DFT results

1. InP (F-43m) with Sn on 1.56% of the P sites (3.1×10²⁰ cm⁻³), periodic array of neutral dopants, at the undoped r2SCAN+rVV10 lattice, no spin-orbit coupling: TASK on r2SCAN geometries (remark: not checked against measurements; its carriers are neither clearly free nor bound; the valence band edge is ill-defined) calculated center of gravity of the minority-spin in-gap impurity band relative to the valence-band maximum 0.25 eV, calculated minority-spin in-gap impurity band minimum (energy above the VBM) 0.14 eV, calculated height of the minority-spin in-gap dopant band top above the VB edge 0.36 eV, occupation of the minority-spin impurity band in the band gap 55 %, Sn contribution to the minority-spin impurity band in the band gap 24 %, degree of localisation of the minority-spin in-gap impurity band on the atoms neighbouring Sn 18 %
2. cubic BN (F-43m) with a 1.56% Zn fraction on the B sublattice (1.3×10²¹ cm⁻³), neutral dopants on a regular lattice, r2SCAN cell of the dopant-free crystal, SOC off: TASK on r2SCAN geometries (remark: not checked against measurements; its carriers are neither clearly free nor bound; the valence band edge is ill-defined) calculated center of gravity of the minority-spin in-gap impurity band relative to the valence-band maximum 0.29 eV, calculated minority-spin in-gap impurity band minimum (energy above the VBM) 0.17 eV, calculated height of the minority-spin in-gap dopant band top above the VB edge 0.43 eV, occupation of the minority-spin impurity band in the band gap 52 %, Zn contribution to the minority-spin impurity band in the band gap 17 %, degree of localisation of the minority-spin in-gap impurity band on the atoms neighbouring Zn 36 %